Simulation summary

When As1 Br1 Se1 (No. 160) (on the lattice of SbSeBr) is calculated with HSE06+D3(BJ), the calculated Eg (direct) is 1.719 eV. We ran HSE on Au1 B2 Zr2 (No. 65) (on the lattice of Ti2AuB2) and found that its calculated energy gap is 0.00 eV.